1. Al(CH3)3 adsorbed on Al-terminated θ-CuAl2(001) precovered with 3.8 (Cp) per nm², cell cross-section 1.83 nm^2: rev-vdW-DF2 (remark: this method missed its lab check on clean surfaces; the surface itself rearranges; the search may have missed a lower arrangement of the layer; the clean surface's cell may differ in width; it binds differently on the clean surface) change in adsorbate binding energy from the clean surface (positive = weakened, negative = strengthened) 0.15 eV
2. aminated monoclinic HfO2(001), with 3.8 bridging NH2 and 3.8 bridging OH per nm², then modified (NH2 replaced by Cl: 3.8 per nm²), recoil ejection of HfCl from the surface, HfCl with its shared ligands kicked outward normal to the surface, its Hf bonded to 5 surface O atoms and its Cl atoms making 1 bonds to surface Hf, Hf 2.26 Å under the uppermost atom, 1.06 nm², 0 K: r2SCAN meta-GGA mean Bader charge ⟨q_O⟩ of its bonding partners before the recoil -1.31 e
3. Ru at a Si site of the [001] Σ5 (310) symmetric tilt grain boundary in C1 (CaF2-type) NiSi2, substituted for the most compressed Si atom, one solute atom per 0.92 nm² of grain boundary: r2SCAN meta-GGA (remark: not checked against measurements) segregation energy E_seg (zero: solute substituting in bulk NiSi2, negative: bound) 1.13 eV
4. ZnTe (F-43m) with Na on 1.56% of the Zn sites (2.8×10²⁰ cm⁻³), periodic array of neutral dopants, at the undoped r2SCAN+rVV10 lattice, no spin-orbit coupling: TASK on r2SCAN geometries (remark: not checked against measurements) energy of the L valley above the CBM (undoped) 0.262 eV, L-valley energy relative to the conduction band edge (doped minus undoped) 0.001 eV
5. sapphire (alumina), Tc on the Al site, charge +3, spin 1/2, about C1 symmetry, nucleus: O with 1 Tc at 1.85 Å and 3 Al at 1.93 to 2.13 Å, 1.85 Å from the atom with the most spin: PBEsol on HSE06 geometries (remark: the sign means little, as η is near 1) ¹⁷O quadrupolar coupling constant CQ 2.95 MHz
6. aqueous-phase scission of the tungsten–oxygen bond in WO2(OH)-OWO2OH (a molecular model for WO3) by the OH⁻ ion, microsolvated by 3 additional H2O, c(etchant) = 1 mol/L, bond hydrolysis: ωB97M-V/C-PCM//B3LYP-D4 (remark: this method missed its lab check; the vibrations don't confirm a saddle; the metal has fewer neighbors than in many solids, so may react far more easily than its film; the metal may hold too few waters; ωB97M-V's barriers on metals are below measured ones; forms with a further bridge, which can be much lower, were left out) ΔG‡ at 25 °C (maximum rise in G from the reactants or any prior minimum) 31.9 kJ mol⁻¹, log10 of the per-bond transition state theory rate in s⁻¹ at 25 °C in 1 M etchant 7.2
7. hexagonal gallium nitride, Mn on the Ga site neighboring Si on the Ga site, charge +1, spin 2, about Cs symmetry, nucleus: Ga with 4 N at 1.93 to 1.95 Å, 3.23 Å from the atom with the most spin, mean of 2 alike: HSE06 hybrid DFT (remark: the isotropic part lacks core polarization) gallium-69 hyperfine parameter along the principal axis of weakest coupling 12.8 MHz, intermediate-magnitude principal value of the ⁶⁹Ga hyperfine tensor 13.6 MHz, principal value of A(⁶⁹Ga) with the greatest magnitude 16.3 MHz
8. Ni2Si in Pnma, randomly placed Si vacancies, 12.0 per 100 lattice sites, or 36% of the Si sites, begun with parallel moments: LDA on PBEsol geometries (remark: the lattice partly rebuilt itself on relaxing; not fully relaxed) density of states at the Fermi level 0.68 states/(eV atom)